Calculated properties

Formula & Symmetry & Functional & K_0 [GPa] \\
\hline
ordered RuGe0.5Si0.5 & No. 4 & PET-OMat-S (machine-learned potential) & 179 \\